Calculated properties

1. hexagonal Be<sub>3</sub>SrO<sub>4</sub> (#190): G0W0 with the Bethe-Salpeter equation (from r2SCAN) computed E<sub>g</sub>^opt (G0W0+BSE) 6.11 eV, energy of the lowest-lying direct excitonic state at the G₀W₀+BSE level 6.11 eV, computed binding energy of the exciton associated with the optical gap 0.67 eV